Simulation summary

K2ThF6 (space group Immm, orthorhombic) by HSE06 => calculated minimum direct band gap 9.05 eV, calculated electronic band gap Eg with SOC included 8.84 eV, calculated spin-orbit-corrected direct band-gap energy 8.90 eV
Fr2NiCl5 (space group P4/mmm) by HSE06 => calculated minimum direct band gap 1.79 eV, calculated electronic band gap Eg with SOC included 1.71 eV
C6H5NS4 (space group P21/c, monoclinic) by HSE06 => calculated minimum direct band gap 3.01 eV, calculated electronic band gap Eg with SOC included 2.97 eV
FeSnF6 (space group C2/m, monoclinic) by HSE06 => calculated minimum direct band gap 2.53 eV, calculated electronic band gap Eg with SOC included 2.47 eV
UNI (space group P4/nmm) by HSE06 => calculated minimum direct band gap 1.26 eV
Sm3CuSnS7 (space group P63, hexagonal) by r2SCAN (remark: 4f levels left out) => calculated minimum direct band gap 1.95 eV, calculated electronic band gap Eg with SOC included 1.93 eV, calculated spin-orbit-corrected direct band-gap energy 1.93 eV
Li4Ni3Co3Sn2O16 (space group Cm, monoclinic) by r²SCAN+U => calculated minimum direct band gap 0.77 eV, calculated electronic band gap Eg with SOC included 0.61 eV
La2HfO5 (space group Cmcm) by HSE06 => calculated minimum direct band gap 5.11 eV, calculated electronic band gap Eg with SOC included 5.03 eV, calculated spin-orbit-corrected direct band-gap energy 5.10 eV
K2Li2CeSe4 (space group C2/m, monoclinic) by r²SCAN+rVV10 => calculated minimum direct band gap 1.09 eV
KGdP2O7 (space group C2, monoclinic) by HSE06 => calculated minimum direct band gap 7.38 eV
TlMgNpCl6 (space group P-31c, trigonal) by HSE06 => calculated minimum direct band gap 3.87 eV
Cs2Ca2BiAs (space group P4mm, tetragonal) by HSE06 => calculated minimum direct band gap 1.87 eV, calculated electronic band gap Eg with SOC included 1.37 eV, calculated spin-orbit-corrected direct band-gap energy 1.40 eV
C5H15Cl2NPW (space group P-1, triclinic) by HSE06 => calculated minimum direct band gap 3.20 eV, calculated electronic band gap Eg with SOC included 3.10 eV, calculated spin-orbit-corrected direct band-gap energy 3.14 eV
Sr2GdOsO6 (space group C2/m, monoclinic) by r2SCAN => calculated minimum direct band gap 1.13 eV, calculated electronic band gap Eg with SOC included 0.85 eV
Ca2MnTaO6 (space group P21/c, monoclinic) by HSE06 => calculated minimum direct band gap 2.45 eV, calculated electronic band gap Eg with SOC included 1.90 eV
K3Dy2YO6 (space group C2/m, monoclinic) by HSE06 (remark: 4f levels left out) => calculated minimum direct band gap 5.67 eV